First-principles data

At the GGA-PBEsol level, orthorhombic PbTi2O5 (lead titanium oxide) (Pmmn, orthorhombic) (remark: doubtful) shows a mean electron mass of 1.39 electron masses.
According to HSE, Y substituting for Mo in alpha-MoB2 (P6/mmm) (1 in 8) has a density of states within about 0.4 eV of the Fermi level of 0.352 states/eV per atom.
At the HSE level, a neutral missing S atom in monoclinic ordered PbS0.25Se0.75 (P2_1/m, monoclinic) (32-atom cell, from the pure elements) shows a defect formation energy of 2.23 eV.
According to PET-MAD-S 1.6 (machine-learned potential), a Sb dopant on a Te site (3-fold site) in orthorhombic BaYAgTe3 (barium yttrium silver telluride) (Cmcm, orthorhombic) (1 in 18) has a substitution energy of 1.74 eV.
According to r²SCAN-L, BaMg2Au2 (I4/mmm) has a density of states within about 0.4 eV of the Fermi level of 0.503 states/eV per atom.
At the GGA-PBEsol level, a neutral missing La atom in tetragonal LaRh2P2 (lanthanum rhodium phosphide) (P4/nmm, tetragonal) (40-atom cell) (remark: doubtful: it relaxed to a cell whose proportions differ from the given one's by over 8%) shows a density of states within about 0.4 eV of the Fermi level of 0.558 states/eV per atom.
At the LDA level, NaMg2AlS4 (I-42m) (remark: doubtful: it includes the strain energy of another functional's geometry) shows an energy of formation of -1.39 eV per atom.
At the r²SCAN level, the monoclinic La-Ag-Cu compound La8AgCu2 (110) surface (C2/m, monoclinic) (9.9 Å film) shows a surface energy of 0.89 J/m².
At the TASK level, the (11-20) surface of CaCu2As2 (P-3m1) (8.0 Å film) shows a work function of 3.96 eV.
At the HSE level, Cu substituting for Mn (site 2 of 3) in CsMnCl3 (R3m) (1 in 6) shows a computed widest gap near the Fermi level of 3.829 eV, a computed gap between filled and empty levels of 0.000 eV, a net spin moment of the cell of 5.999 μB and a largest spin moment on one atom of 4.533 μB.
At the HISS+SOC level, the orthorhombic PdK2F3Br (010) surface (Amm2, orthorhombic) (19.8 Å film) shows an electron affinity of 2.93 eV.
According to HISS+SOC, the (11-20) surface of rhombohedral Cd2HgO3 (cadmium mercury oxide) (R-3m, rhombohedral) (6.8 Å film) has a computed band gap of 2.59 eV.
At the HISS level, a Si dopant on a Mn site in hexagonal MnB2 (manganese boride) (P6/mmm, hexagonal) (1 in 8) (remark: not the ground state) shows a density of states within about 0.4 eV of the Fermi level of 0.224 states/eV per atom, a spin polarisation near the Fermi level of 37.00 %, a net spin moment of the cell of 23.97 μB and a largest spin moment on one atom of 3.514 μB.
At the HSE level, a neutral Zn-on-Ba antisite in Ba2ZnUO6 (Fm-3m) (30-atom cell, from the pure elements) (remark: doubtful: it includes the strain energy of another functional's geometry) shows a defect formation energy of 4.62 eV.
According to GGA-PBEsol, a (100) film of SrPdZnSn2 (about 9 Å thick (on the ordered crystal's own axes), with Ni for the outermost Pd) has a work function of 3.77 eV.
At the PBEsol+D3(BJ) level, monoclinic Cu2MgSiS2TeSe (Cm, monoclinic) shows an energy of formation of -0.54 eV per atom.
According to rev-vdW-DF2, a Br dopant on a Se site in trigonal W3NbS7Se (P3m1, trigonal) (1 in 4) has a lattice constant a of 3.218 Å, a lattice constant c of 24.88 Å, a mean distance from the doped site to its 3 nearest neighbours of 2.645 Å and a change in volume per atom of 0.115 %.
According to PET-MAD-S 1.6 (machine-learned potential), a neutral missing S atom (4-fold site) in orthorhombic Sc2HfS4 (scandium hafnium sulfide) (Cmmm, orthorhombic) (28-atom cell, from the pure elements) has a defect formation energy of 4.67 eV.
At the HISS level, a neutral Si-on-Cu antisite (next to 2 Cu and 1 Si) in Ca3Cu4Si2 (C2/m) (27-atom cell) shows a density of states within about 0.4 eV of the Fermi level of 0.292 states/eV per atom.
At the r²SCAN level, a neutral missing Ba atom in trigonal Ba2H3I (P-3m1, trigonal) (24-atom cell, from the pure elements) shows a defect formation energy of 3.79 eV.
According to r²SCAN, Al substituting for Ga in Ca3Mg2Ga (C2/m) (1 in 6) has a density of states within about 0.4 eV of the Fermi level of 0.656 states/eV per atom.
At the HSE level, a Ga dopant on an Al site (site 3 of 3) in tetragonal Hf-Ni-Al compound HfNi4Al3 (P4/mmm, tetragonal) (1 in 12) shows a substitution energy of 0.54 eV.
According to vdW-DF3-opt1, the trigonal Cr-Mn compound Cr2Mn (0001) surface (P-3m1, trigonal) (12.2 Å film) (remark: doubtful: it includes the strain energy of another functional's geometry) has a surface energy of 3.57 J/m².
At the HISS level, a neutral missing Ge atom in tetragonal CaPdPtGe2 (calcium palladium platinum germanide) (I-4m2, tetragonal) (25-atom cell) shows a density of states within about 0.4 eV of the Fermi level of 0.318 states/eV per atom.
At the HSEsol level, the (110) surface of tetragonal Rh2ZnGe (rhodium zinc germanide) (P4/mmm, tetragonal) (8.5 Å film) (remark: doubtful) shows a density of states within about 0.2 eV of the Fermi level of 0.314 states/eV per atom.
At the GGA-PBEsol level, tetragonal Sr2Ba2P2O (I4/mmm, tetragonal) shows an elastic constant C44 of 21.59 GPa, a Poisson's ratio (Hill average) of 0.250, a longitudinal speed of sound in a polycrystal of 4.501 km/s, a transverse speed of sound in a polycrystal of 2.598 km/s, an elastic Debye temperature of 284.2 K and a hole mass (harmonic mean over directions) of 0.260 m_e.
At the GGA-PBEsol level, a Fe dopant on a Co site in rhombohedral CoCuO3 (cobalt copper oxide) (R-3, rhombohedral) (1 in 8) (remark: doubtful: the cells may be in different spin or electronic states, so their differences needn't come from the stated change) shows a net spin moment of the cell of 0.997 μB.
According to WC, cubic Ta-Co-Cu-Al compound TaCoCuAl (F-43m, cubic) (remark: doubtful: the gap is so narrow that the bands may be crossed or inverted) has a computed band gap of 0.05 eV.
At the r²SCAN level, the cubic Ba-Mg compound BaMg3 (110) surface (Fm-3m, cubic) (22.0 Å film) shows a mean distance to the nearest neighbour of 3.291 Å, a distance between the film's outermost nuclei of 20.83 Å and a shortest distance between two atoms of 3.069 Å.
According to HSE, a neutral missing Pu atom in orthorhombic Pu-Pt compound PuPt (Cmcm, orthorhombic) (24-atom cell, Pt-rich) (remark: doubtful: it includes the strain energy of another functional's geometry) has a defect formation energy of 1.20 eV.
At the HSE level, a Cd dopant on an Al site in orthorhombic CsAlSe2 (cesium aluminum selenide) (Ama2, orthorhombic) (1 in 8) shows a net spin moment of the cell of 1 μB.
At the evGW0@r²SCAN level, a Tl dopant on a Ga site in triclinic In2GaAl3As6 (indium gallium aluminum arsenide) (P1, triclinic) (1 in 4) shows a computed widest gap near the Fermi level of 1.422 eV and a computed gap between filled and empty levels of 1.422 eV.